Simulation summary

DFT (r2SCAN) gives CaHfV2O8 in I-4m2, #119 a Ca root mean square displacement (1D RMSD) at 298 K of 0.074 Å, a Hf root mean square displacement (1D RMSD) at 298 K of 0.066 Å, a V root mean square displacement (1D RMSD) at 298 K of 0.066 Å and an O root mean square displacement (1D RMSD) at 298 K of 0.095 Å.
DFT (r2SCAN) gives Tm2CuB4O10 in P21/c, #14 a Tm root mean square displacement (1D RMSD) at 298 K of 0.058 Å, a Cu root mean square displacement (1D RMSD) at 298 K of 0.067 Å, a B root mean square displacement (1D RMSD) at 298 K of 0.059 Å and an O root mean square displacement (1D RMSD) at 298 K of 0.065 Å.
r2SCAN+rVV10 predicts that BiSbSe3 in Pnma, #62 has a Bi root mean square displacement (1D RMSD) at 298 K of 0.130 Å, a Sb root mean square displacement (1D RMSD) at 298 K of 0.133 Å and a Se root mean square displacement (1D RMSD) at 298 K of 0.126 Å.
r2SCAN+rVV10 gives Mg2Al2Se5 in P-3m1 a Mg root mean square displacement (1D RMSD) at 298 K of 0.113 Å, an Al root mean square displacement (1D RMSD) at 298 K of 0.099 Å and a Se root mean square displacement (1D RMSD) at 298 K of 0.098 Å.
DFT (r2SCAN) predicts that Zn2PtO4 in P4322 has a Zn root mean square displacement (1D RMSD) at 298 K of 0.077 Å, a Pt root mean square displacement (1D RMSD) at 298 K of 0.053 Å and an O root mean square displacement (1D RMSD) at 298 K of 0.073 Å.
r2SCAN+rVV10 predicts that LaAlTe3 in C2/m, #12 has a La root mean square displacement (1D RMSD) at 298 K of 0.113 Å, an Al root mean square displacement (1D RMSD) at 298 K of 0.120 Å and a Te root mean square displacement (1D RMSD) at 298 K of 0.120 Å.
DFT (r2SCAN) gives CoNi2 in Immm, #71 a Co root mean square displacement (1D RMSD) at 298 K of 0.063 Å and a Ni root mean square displacement (1D RMSD) at 298 K of 0.064 Å.
r2SCAN+rVV10 predicts that 3R-gallium monoselenide has a Ga root mean square displacement (1D RMSD) at 298 K of 0.108 Å and a Se root mean square displacement (1D RMSD) at 298 K of 0.104 Å.
DFT (r2SCAN) predicts that Mg2Si5N8 in Cc, #9 has a Mg root mean square displacement (1D RMSD) at 298 K of 0.088 Å, a Si root mean square displacement (1D RMSD) at 298 K of 0.053 Å and a N root mean square displacement (1D RMSD) at 298 K of 0.067 Å.
DFT (r2SCAN) predicts that BaTa2O6 in C2/m has a Ba root mean square displacement (1D RMSD) at 298 K of 0.117 Å, a Ta root mean square displacement (1D RMSD) at 298 K of 0.070 Å and an O root mean square displacement (1D RMSD) at 298 K of 0.099 Å.
r2SCAN+U predicts that ZnNiP4O12 in C2/c has a Zn root mean square displacement (1D RMSD) at 298 K of 0.085 Å, a Ni root mean square displacement (1D RMSD) at 298 K of 0.074 Å, a P root mean square displacement (1D RMSD) at 298 K of 0.073 Å and an O root mean square displacement (1D RMSD) at 298 K of 0.101 Å.
DFT (r2SCAN) predicts that Dy4B6O15 in C2/c has a Dy root mean square displacement (1D RMSD) at 298 K of 0.063 Å, a B root mean square displacement (1D RMSD) at 298 K of 0.063 Å and an O root mean square displacement (1D RMSD) at 298 K of 0.071 Å.
r2SCAN+rVV10 gives barium hexathiodiphosphate(IV) in P21/c, #14 a Ba root mean square displacement (1D RMSD) at 298 K of 0.121 Å, a P root mean square displacement (1D RMSD) at 298 K of 0.104 Å and a S root mean square displacement (1D RMSD) at 298 K of 0.123 Å.
DFT (r2SCAN) predicts that ZnTiTeO6 in P-31c, #163 has a Zn root mean square displacement (1D RMSD) at 298 K of 0.095 Å, a Ti root mean square displacement (1D RMSD) at 298 K of 0.078 Å, a Te root mean square displacement (1D RMSD) at 298 K of 0.063 Å and an O root mean square displacement (1D RMSD) at 298 K of 0.077 Å.
DFT (r2SCAN) predicts that Ba3Al2N4 in C2/c, #15 has a Ba root mean square displacement (1D RMSD) at 298 K of 0.111 Å, an Al root mean square displacement (1D RMSD) at 298 K of 0.076 Å and a N root mean square displacement (1D RMSD) at 298 K of 0.091 Å.
DFT (r2SCAN) gives quaternary Heusler MnFeCoSi a Mn root mean square displacement (1D RMSD) at 298 K of 0.055 Å, a Fe root mean square displacement (1D RMSD) at 298 K of 0.057 Å, a Co root mean square displacement (1D RMSD) at 298 K of 0.057 Å and a Si root mean square displacement (1D RMSD) at 298 K of 0.062 Å.